Cd2Ir4B3 [P-3m1]
functional: r2SCAN+rVV10
ρ_calc: 13.81 g/cm3
formation energy with respect to competing phases: 174 meV per atom
energy of cohesion: 5.84 eV atom⁻¹
DOS at the Fermi level: 0.58 per eV per atom

Y3S7 [Im-3m]
functional: r2SCAN meta-GGA
maximum local magnetic moment: 0.31 μB
magnetization: 0.08 T
abs(P(EF)): 64 %
energetic preference for ferromagnetism over the lowest-lying alternative ordering: 17 meV per magnetic atom